DFT results

Calculations on Ir7Co4Fe (No. 10) with r2SCAN meta-GGA yield an avg. distance from Fe to its 12 NNs of 2.627 angstrom and an avg. distance from Co to its 12 NNs of 2.626 angstrom.